Compound	Space group	System	Theory	Remark	⁹¹Zr quadrupole coupling constant C_Q [MHz]	Asymmetry parameter η
monoclinic ZrO2	P21/c	Ta on Zr's site next to Y on Zr's site, charge -1, spin 1/2, about C1 symmetry, nucleus: Zr with 7 O at 2.07 to 2.26 Å, 3.46 Å from the atom with the most spin	HSE06	not checked against measurements	-20.3	0.13